## Si(100)-(2×1) with one H and one OH per dimer, OH on the same side of the row throughout, versus amorphous SiO2 carrying 4.1 OH per square nanometre, initial uptake of tetrakis(ethylmethylamido)hafnium with no inhibitor, precursor pressure at the surface 10 Pa
transition-state theory on optB88-vdW//r²SCAN+rVV10 (no better than guessing on published processes) results
remark: r2SCAN+rVV10 missed its lab check on sticking probabilities; first steps on ideal surfaces, not a film's selectivity; one patch of a glass that a learned potential made; the slab has a lower form; this approach missed its lab check on selectivity; uptake on SiO2 may be too high; uptake on hydroxylated Si may be too high
log10 of the uptake rate on hydroxylated Si over that on SiO2 (150 °C): 0.0
log10 of the uptake rate on hydroxylated Si over that on SiO2 (250 °C): 0.0
log10 of the uptake rate on hydroxylated Si over that on SiO2 (350 °C): 0.0